Computed values

crystal	symmetry	system	experiment	method	result
rock-salt ScSe	Fm-3m	-	-	PBEsol	elastic constant C44 23.30 GPa; Drude plasma energy (mean over directions) 6.108 eV; resistivity times mean free path, ρλ (mean over directions) 9.407 10⁻¹⁶ Ω m²; Poisson's ratio (Hill average) 0.294; longitudinal speed of sound in a polycrystal 5.343 km/s; transverse speed of sound in a polycrystal 2.884 km/s
zinc-blende beryllium sulphide	-	under 3 GPa pressure	BeS (cubic, F-43m) at ambient pressure: density = 2.36 g/cm³ (298 K); BeS (sphalerite, F-43m) at ambient pressure: a = 4.865 Å (298 K)	PBEsol	lattice constant a 4.790 Å; density 2.482 g/cm³; mean distance to the nearest neighbour 2.074 Å; shortest distance from Be to its first shell of neighbours 2.074 Å; longest distance from Be to its first shell of neighbours 2.074 Å; change in volume -2.868 %